Calculated properties

antipolar orthorhombic (Pbca) HfO2 with Gd on 6.25% of the cation sites, Ce on 3.12% of the cation sites and compensating vacancies on 1.56% of the O sites (stress-free, one quasi-random Hf29Gd2CeO63 cell) was studied in r2SCAN+rVV10 (remark: not checked against measurements; 4f levels left out), where its theoretical bandgap energy (counting any defect levels) equals 2.35 eV.

tetragonal (P42/nmc) Hf0.5Zr0.5O2 with Bi on 18.8% of the cation sites and compensating vacancies on 4.69% of the O sites (stress-free, one quasi-random Hf13Zr13Bi6O61 cell) was studied in HSE (remark: not checked against measurements; the tetragonal cell is distorted, and is tetragonal only on average), where its average ion-clamped dielectric constant ε∞ equals 4.81.

Within transition-state theory on PBE0-D3(BJ), the gas-phase reaction GeCl3(NiPr2) → GeHCl3 + iPrN=CMe2 (remark: not checked against measurements) is found to have a log10[k∞(200 °C)/s⁻¹] of -15.0, a log10[k∞(300 °C)/s⁻¹] of -10.0 and a log10[k∞(400 °C)/s⁻¹] of -6.6.

Within r2SCAN + transition-state theory, H at an interstitial site in amorphous In-Ga-Zn oxide (In:Ga:Zn = 3:1:2 at. ratio) (independent structural model 2 with 168 atoms) (remark: a learned potential made the glass; the activation energy is too high, to judge by measurements) is found to have a log10 of the defect diffusion coefficient in cm²/s for charge state +1 at 100 °C of -23.2, a log10 of the defect diffusion coefficient in cm²/s for charge state +1 at 200 °C of -18.6, a log10 of the defect diffusion coefficient in cm²/s for charge state +1 at 300 °C of -15.5 and a log10 of the defect diffusion coefficient in cm²/s for charge state +1 at 400 °C of -13.4.

the aqueous cleavage of the Si-O bond of SiF-O at a corner of the cube Si8O12, whose other corners bear H (a cluster model of SiO2) by water (3 further explicit waters, in pure water, associative path) was studied in r2SCAN-D4/SMD//B3LYP-D4 (remark: this method missed its lab check; in ωB97M-V/SMD it lies below a neighboring minimum, so is no barrier from that side), where its G(TS2) − G(separated reactants) for H transfer at 25 °C equals 18.8 kJ mol⁻¹.

Within r2SCAN+rVV10, the reaction 2 N(surface) + 3/2 O2(g) → 3 O(surface) + N2(g) on β-Si3N4(10-10) slab whose bare face has undergone 4.5 (2 N → 3 O) substitutions per nm² (1.32 nm^2 surface supercell) (remark: not checked against measurements; a rebuilt layer, which a real surface needn't reach; the slab may be too thin) is found to have a mean energy change of the reaction on going from zero to this coverage of -12.10 eV.

Within transition-state theory on optB88-vdW//r2SCAN+rVV10, the reaction Si(nPr)(OMe)3 → SiC5H13O2* + CH2O* + H* (in which further bonds part too; Si(nPr)(OMe)3 = trimethoxy(propyl)silane) on clean (110) surface of molybdenum (cell footprint 1.12 nm², gas pressure set to 10 Pa) (remark: r2SCAN+rVV10 missed its lab check on sticking probabilities; other bonds change too; with estimated vibrations) is found to have a lg(k_rev/s⁻¹), T = 250 °C of -3.2.

An O atom (of a hydroxyl; neighbours In at 2.18 Å (which has 6 O), In at 2.23 Å (5 O), In at 2.36 Å (6 O); H at 0.984 Å; 0.98 Å from the defect) at interstitial H (charge +1; as a hydroxyl; nearest metals In at 2.5 Å, In at 2.6 Å, In at 2.9 Å, In at 3.1 Å and In at 3.3 Å) in a-In2O3 (spectral broadening 1 eV, measured ZnO peak used as the energy calibration standard) was studied in r2SCAN with a full core hole (remark: not checked against measurements; a learned potential made the glass; the structure isn't a minimum in HSE06), where its X-ray absorption cross-section σ at O K-edge peak 1 of 2 equals 1.18 Mb and its O K-edge XAS intensity at the top of peak 2 of 2 (as a cross section) equals 1.20 Mb.